Computed values

| Compound | Case | Theory | Bader charge of the reacting Co atom at the transition state [e] | Bader charge of the reacting C atom at the transition state [e] |
|---|---|---|---|---|
| TiN(100) surface, no adsorbates or surface termination groups | reaction CoCp(CO)2 → Co(C5H5)(CO)* + CO* (dissociative adsorption), 1.16 nm² cell | r2SCAN+rVV10 | 0.35 | 0.91 |